Simulation summary

According to r2SCAN+rVV10, a Cl atom (bonded to 3 Ta of the surface) of the adsorbed product of the step BCl3 → BCl2* + Cl* on bare Ta(110) surface (adsorbed at a surface density of 0.81 × 10¹⁴ per cm²) (remark: the product may have lower forms) has a shortest bond length Cl-Ta (to the surface) of 2.52 Å, a longest bond length Cl-Ta (to the surface) of 2.73 Å and a height above the adsorbate-free surface's top heavy atom of 1.8 Å.